Calculations on K3NaAu2As2 (potassium sodium gold arsenide) (space group P21/m, monoclinic) with r2SCAN+rVV10 yield a density of 5.25 g/cm³, an energy above competing phases of 15 meV/atom and a cohesive energy of 2.78 eV/atom.

With PBEsol, we obtain for Mg4Pt4Ag2Ge5 (space group I-4) a density of 8.69 g/cm³ and a states at Fermi level of 0.43 per eV per atom.